Within optB88-vdW//rev-vdW-DF2, the reaction Ru(acac)2(CO)2(g) + 18 N2O(g) → Ru(s) + 12 CO2(g) + 7 H2(g) + 18 N2(g) (acac: acetylacetonate) (remark: this method missed its lab check, putting depositions too far uphill) is found to have a reaction energy (electronic) of -40.77 eV, a reaction free energy ΔG(T = 200 °C, pi = 1 bar for each gas) of -54.71 eV, a reaction free energy ΔG(T = 300 °C, pi = 1 bar for each gas) of -57.16 eV and a reaction free energy ΔG(T = 400 °C, pi = 1 bar for each gas) of -59.65 eV.
the reaction 2 Al(CH3)3(g) + 5 MoO2Cl2(g) → Mo(s) + 4 MoOCl2(g) + 2 AlCl(g) + 6 CO(g) + 9 H2(g) was studied in r2SCAN+rVV10//rev-vdW-DF2 (remark: this method missed its lab check, putting depositions too far uphill), where its reaction energy (electronic) equals 21.06 eV, its reaction free energy ΔG(T = 200 °C, pi = 1 bar for each gas) equals 10.16 eV, its reaction free energy ΔG(T = 300 °C, pi = 1 bar for each gas) equals 8.28 eV and its reaction free energy ΔG(T = 400 °C, pi = 1 bar for each gas) equals 6.40 eV.
Within optB88-vdW//rev-vdW-DF2, the reaction Rh(acac)3(g) + 24 H2O(g) → Rh(s) + 15 CO2(g) + 69/2 H2(g) (acac: acetylacetonate) (remark: this method missed its lab check, putting depositions too far uphill) is found to have a reaction energy (electronic) of 11.95 eV, a reaction free energy ΔG(T = 200 °C, pi = 1 bar for each gas) of -7.54 eV, a reaction free energy ΔG(T = 300 °C, pi = 1 bar for each gas) of -10.28 eV and a reaction free energy ΔG(T = 400 °C, pi = 1 bar for each gas) of -13.11 eV.